B3LYP-D3(BJ) predicts that HF/trifluoroacetic acid at 260 °C and 10000 Pa (remark: the pressure is the additive's, beside 1,000 Pa of HF) has a saddle-point energy with the helper on the nitride surface of -0.46 eV and a transition state energy on oxide with the additive of 0.26 eV.